Calculated properties

According to r2SCAN on HSE06 geometries, the Ca_Ga-Cd_Ga complex in GaN (charge state -1, total spin 1/2, point group approx. Cs) has a combined contribution of all calcium atoms to the net spin magnetisation of 0.03 electrons, a combined contribution of all cadmium atoms to the net spin magnetisation of 0.02 electrons, a combined contribution of all gallium atoms to the net spin magnetisation of -0.02 electrons and a combined contribution of all nitrogen atoms to the net spin magnetisation of 0.96 electrons.